Computed values

At the r2SCAN level, missing Al atom with 2 H atoms added, near the boundary of amorphous Al2O3 on amorphous InGaZnO4 (1.8 Å into the amorphous Al2O3 from interface 1) (remark: one site in one model; includes a wider rearrangement of the stack; not checked against measurements) shows a BE (positive if bound) vs. 2 separate interstitial H 5.2 Å into a-Al2O3, E_F at the a-InGaZnO4 gap centre of 2.57 eV and an E_bind (>0 if bound) with respect to 2 separate H_i at 5.2 Å inside a-Al2O3, E_F at the a-InGaZnO4 conduction-band minimum of 2.57 eV.